According to r²SCAN+SOC, a sheet of Hf3TiS8 (space group R-3m) (2 layers) has a conduction band minimum below the vacuum level of 5.57 eV. According to vdW-DF-cx, Ge substituting for As (site 1 of 4) in CdAl4As4Se (space group R3m) (1 in 16) (remark: doubtful: the moment doesn't fit the electron count, so bands are partly filled on this k-mesh) has a net magnetic moment of the simulation cell (spin only) of 0.553 Bohr magnetons and a max. atomic spin moment m_s of 0.119 Bohr magnetons. According to DFT-PBEsol, the Ag(Cu) defect in Ga2CuSc (space group Cmcm) (1 out of 8) has a mean density of states in a window of roughly ±0.4 eV centred on E_F of 0.402 states/eV per atom. According to PET-OMat-S (machine-learned potential), the neutral In(Mn) defect (next to 4 Co and 4 Mn) in InCoMn2 (space group F-43m) (32-atom supercell, elemental reference states) has a defect formation enthalpy ΔH_f of 0.56 eV. At the BEEF-vdW level, the (001) surface of WV2O6 (space group P42/mnm) (12.9 Å film) shows a mean density of states in a window of roughly ±0.2 eV centred on E_F of 0.476 states/eV per atom, a spin polarisation near the Fermi level of 80.99 % and a max. atomic spin moment m_s of 1.553 Bohr magnetons. At the MACE-MPA-0 (machine-learned potential) level, the neutral Cs(i) defect in CdYCsBr6 (space group P312) (27-atom supercell, elemental reference states) (remark: doubtful) shows a defect formation enthalpy ΔH_f of -1.43 eV. According to DFT-r2SCAN, Al5Mo (space group C2/c) has an a of 8.492 Å, a unit-cell edge length b of 4.901 Å and a lattice constant c of 9.184 Å. At the DFT-PBEsol level, the (0 0 1) face of InPt8 (space group I4/mmm) (7.9 Å slab) shows a surface energy of 2.04 J/m². According to DFT-r2SCAN, Zn2PtCo (space group Fm-3m) has a formation enthalpy of -0.24 eV/atom. According to DFT-HSE06, the (0 0 1) face of InMgSr3 (space group Cmcm) (11.5 Å slab) has a mean density of states in a window of roughly ±0.2 eV centred on E_F of 0.555 states/eV per atom. According to sX-LDA, V2ScLuO8 (space group I-4) (remark: doubtful: it includes the strain energy of another functional's geometry) has a ΔH_mix relative to ScVO4 (I41/a) and LuVO4 (I41/a) of 8.000 meV per atom. At the DFT-r2SCAN level, the (1 0 0) face of CoZrGe (space group P4/nmm) (13.3 Å slab) shows a calculated energy band gap of 0.00 eV. According to PET-OMat-S (machine-learned potential), YLaN2 (space group P4/mmm) has a mean atomic volume of 16.8 A^3/atom. According to DFT-HSE06, the (11-20) face of NiPtCo4 (space group P6/mmm) (8.0 Å slab) has a calculated energy band gap of 0.00 eV. At the OFR2 level, the neutral W(Al) defect (site 1 of 3) in Al3W (space group Pmm2) (in the aluminum-rich limit, using a cell of 32 atoms) (remark: doubtful: it includes the strain energy of another functional's geometry) shows a defect formation enthalpy ΔH_f of 1.41 eV. At the r²SCAN+rVV10 level, the neutral Ti(Co) defect (6-fold site) in inverse spinel cobalt orthotitanate (space group Imma) (supercell of 28 atoms) (remark: not the ground state) shows a net magnetic moment of the simulation cell (spin only) of 19 Bohr magnetons and a max. atomic spin moment m_s of 2.590 Bohr magnetons. According to PET-OMat-S (machine-learned potential), the (1 0 0) face of Sc3AsTe (space group P21/m) (12.8 Å slab) has a surface energy of 0.72 J/m². At the DFT-PBEsol level, the (0 0 1) face of CuYSrSe3 (space group P21/m) (8.7 Å slab) shows a surface energy of 0.41 J/m². At the DFT-HSE06 level, the Sr(Ba) defect in La2BaO4 (space group Fd-3m) (1 out of 4) (remark: doubtful: it includes the strain energy of another functional's geometry) shows an energy of substitution of 0.04 eV. At the DFT-r2SCAN level, the P(N) defect (site 2 of 4) in Ti3Hf2CN4 (space group I4mm) (1 out of 20) shows a mean density of states in a window of roughly ±0.4 eV centred on E_F of 0.367 states/eV per atom. According to DFT-HSE06, the (10-10) face of Ni3Sr2 (space group P-3m1) (7.0 Å slab) has a mean density of states in a window of roughly ±0.2 eV centred on E_F of 0.476 states/eV per atom, a spin polarisation near the Fermi level of -16.92 % and a max. atomic spin moment m_s of 0.938 Bohr magnetons. According to DFT-PBEsol, the (11-20) surface of Ti2NbAl3 (space group P-3m1) (9.0 Å film) has a surface energy of 1.78 J/m². According to DFT-r2SCAN, the (0 0 1) face of InAg2Au3 (space group P2/m) (6.4 Å slab) has a calculated energy band gap of 0.00 eV. According to DFT-r2SCAN, Ni substituting for Ru (site 1 of 4) in Ta3NbRu4 (space group P4/mmm) (6.25% Ni) has a mean density of states in a window of roughly ±0.4 eV centred on E_F of 0.770 states/eV per atom. According to WC, a (100) film of PdCu8 (about 12 Å thick ({110} on the underlying cubic axes), with Au for the outermost Cu) has a workfunction of 4.96 eV. According to MACE-MPA-0 (machine-learned potential), In4Pd (space group P4/nbm) (remark: without LO-TO splitting) has an ω_max(Γ) of 140 1/cm. At the PBEsol+D3(BJ) level, SrSbO3 (space group R3) shows a mean atomic volume of 15.2 A^3/atom. According to HSE12, a free-standing 2D crystal of VTi3Te8 (space group R-3m) (2-layer-thick film) has a workfunction of 5.30 eV. At the DFT-PBEsol level, the (0 1 0) face of Al4InAs2Sb3 (space group Cm) (6.4 Å slab) shows a surface energy of 0.64 J/m². According to WC, the In(Nb) defect in rhombohedral potassium niobium oxide (space group R3m) (1 out of 7) (remark: doubtful) has a net magnetic moment of the simulation cell (spin only) of 1.938 Bohr magnetons. At the r²SCAN+D3(BJ)-ATM level, the C(O) defect (2-fold site) in V5Ba5O14 (space group P-3m1) (1 out of 14) (remark: doubtful: the average over energy may be far from the value at the Fermi level itself, and can even change the other way) shows a mean density of states in a window of roughly ±0.4 eV centred on E_F of 0.214 states/eV per atom and a spin polarisation near the Fermi level of 90.19 %. According to DFT (LDA), lutetium tungstate (space group C2/c) has a calculated energy band gap of 3.55 eV.